SmAg5Sb2 [P4/nmm, No. 129] by r2SCAN → energy of formation -0.36 eV/atom
ScCoSi [P-62m], no spin by r2SCAN → energy of formation -0.61 eV/atom
Rb5In4I9 [I4/mmm, No. 139] by r2SCAN → energy of formation -1.18 eV/atom
ScGaB2O6 [C2/c] by r2SCAN → energy of formation -2.78 eV/atom